TaV2Pd9 in P-3m1; LAK; net magnetic moment μ 0.31 Bohr magnetons per atom